Calculated properties

Task: estimate the PBEsol result for Rb2MgGeTe4 (#121).
Answer: volume 34.0 Å³ per atom

Task: estimate the PET-MAD-S 1.6+D3(BJ) (machine-learned potential) result for CsKLi4AsP (#25).
Answer: bulk modulus 22 GPa